Computed values

| formula | space group | theory | Pugh's ductility index (B/G) | longitudinal sound velocity [km s⁻¹] | shear wave velocity [km s⁻¹] | vm [km s⁻¹] | Debye temperature [K] | minimum phonon thermal conductivity [W m-1 K-1] |
|---|---|---|---|---|---|---|---|---|
| CsGa3S5 | P21/c | r²SCAN+rVV10 | 1.58 | 3.50 | 2.05 | 2.27 | 229 | 0.48 |